* Ta2As4O15 (space group P21): r2SCAN calculated band gap 4.11 eV